Formula; Case; Method; Remark; Result
SiH adlayer on the Si-terminated TaSi2 (10-12) facet; supercell area of 1.53 nm²; rev-vdW-DF2; "the surface itself rearranges; at best metastable in rev-vdW-DF2"; "WF at 13.8 per nm² 4.40 eV; adsorbate Bader charge, averaged over the adlayer, at 13.8 adsorbates/nm² -0.09 e; WF at 14.4 per nm² 4.32 eV; adsorbate Bader charge, averaged over the adlayer, at 14.4 adsorbates/nm² -0.09 e"
a-InGaZnO4 obtained at a quenching rate of 3 K ps⁻¹; O atom (neighbours Ga at 1.88 Å (which has 4 O), In at 2.22 Å (6 O), In at 2.28 Å (5 O), In at 2.31 Å (6 O)), quenched, defect-free, sample ID 2, 1 eV broadening applied, energy calibrant: measured ZnO peak; r2SCAN with half a core hole; "such values missed their lab check; a learned potential made the glass"; "O K-edge onset energy (σ = 0.25 Mb) 532.11 eV; O K-edge XAS centroid (528–548 eV) 538.59 eV; oxygen K-edge absorption peak energy (1st of 2 peaks) 533.9 eV; energy position of oxygen K-edge XANES peak 2 of 2 539.1 eV"
La-doped wurtzite Al0.75Sc0.25N with La on 8.33% of cation sites; (0001) film, in-plane biaxial strain 0%, a single quasi-random Al32Sc12La4N48 configuration; DFT (LDA); not checked against measurements; "unit-cell edge length a 3.272 Å; lattice constant c 5.026 Å"
substrate-free ZrO2 film 8 cation layers thick, cut parallel to the (112) plane of the tetragonal P42/nmc crystal; hkl in the 3.6 × 3.6 × 5.2 Å cell setting, 3 NH3/37 Å² adsorbed on each face; r2SCAN+rVV10; "not checked against measurements; it may have no barrier to the lower form; only metastable"; "percentage change from bulk in the separation of cation layers 1 and 2 (labelled from the surface inwards, mean of upper and lower faces) -11.6 %; percentage change from bulk in the separation of cation layers 2 and 3 (labelled from the surface inwards, mean of upper and lower faces) 6.0 %; percentage change from bulk in the separation of cation layers 3 and 4 (labelled from the surface inwards, mean of upper and lower faces) -2.3 %; percentage change from bulk in the separation of cation layers 4 and 5 (labelled from the surface inwards, mean of upper and lower faces) 1.6 %"